Simulation summary

1. Co6Mn5Fe (C2/m, No. 12): DFT-PBEsol (remark: doubtful) mean distance between the cobalt site and the 12 closest atoms 2.428 Å
2. Co7Sn3 (C2/m, No. 12): DFT-PBEsol mean distance between the cobalt site and the 12 closest atoms 2.632 Å
3. MnFeCo3Ni3 (C2/m, No. 12): DFT-PBEsol mean distance between the cobalt site and the 12 closest atoms 2.464 Å
4. CoAu3Cu (C2/c): DFT-PBEsol (remark: not the ground state) mean distance between the cobalt site and the 12 closest atoms 2.748 Å
5. Co2Pd3Ni (C2/m, No. 12): DFT-PBEsol mean distance between the cobalt site and the 12 closest atoms 2.616 Å
6. Co2Fe5Pd3 (P2/m, No. 10): DFT-PBEsol mean distance between the cobalt site and the 12 closest atoms 2.570 Å
7. CoCu5 (P2/m, No. 10): DFT-PBEsol mean distance between the cobalt site and the 12 closest atoms 2.503 Å
8. Co4Ge (C2/c, No. 15): DFT-PBEsol mean distance between the cobalt site and the 12 closest atoms 2.518 Å
9. Co5Ni7 (C2/m): DFT-PBEsol mean distance between the cobalt site and the 12 closest atoms 2.447 Å
10. V5Co7 (C2/m, No. 12): DFT-PBEsol mean distance between the cobalt site and the 12 closest atoms 2.491 Å